Computed values

1. Ti3MoRh (space group Cmcm), (001) surface, 8.8 Å film: PBEsol mean density of states in a window of roughly ±0.2 eV centred on E_F 0.916 states/eV per atom
2. Pt3Ni4Ge4 (space group P3m1): HSEsol mean density of states in a window of roughly ±0.4 eV centred on E_F 0.314 states/eV per atom
3. Zn3Se2Te (space group No. 44), I_Se center, 1 of 10 replaced: LDA (remark: doubtful: it includes the strain energy of another functional's geometry) ΔE_sub 1.54 eV
4. (100) MgCd2S2Se surface (space group No. 44), thickness t = 4.1 Å: HSE06 electron affinity χ 3.33 eV
5. MgTi4N5 (space group Immm), (010) surface, 4.2 Å film: r2SCAN+rVV10 vacuum work function 2.61 eV
6. Cd2SnSe4 (space group No. 121): GW (G0W0@r2SCAN) theoretical largest gap near E_F 2.075 eV, theoretical HOMO-LUMO gap 2.075 eV
7. (10-10) Pb3Sn3S2Se4 surface (space group No. 164), thickness t = 10.9 Å: vdW-DF3-opt1 (remark: doubtful: it includes the strain energy of another functional's geometry) E_surf 0.52 J/m²
8. (110) L10 CoNi surface (space group No. 123), thickness t = 3.4 Å: r2SCAN+SOC mean density of states in a window of roughly ±0.2 eV centred on E_F 0.876 states/eV per atom, maximum site-projected spin moment 2.031 μ_B, magnitude of the largest atomic orbital magnetic moment 0.079 μ_B
9. pyrite IrO2: vdW-DF2 mean density of states in a window of roughly ±0.4 eV centred on E_F 0.625 states/eV per atom
10. (100) Au2Zn3 surface (space group No. 43), thickness t = 6.9 Å: MACE-MPA-0 (machine-learned potential) E_surf 0.56 J/m²
11. (010) Ru2AgCu3 surface (space group No. 38), thickness t = 7.5 Å: HISS vacuum work function 4.46 eV
12. Ga6N5As (space group No. 8), Va_N× center (site 3 of 5), 24 atoms per supercell: r2SCAN+SOC mean density of states in a window of roughly ±0.4 eV centred on E_F 0.142 states/eV per atom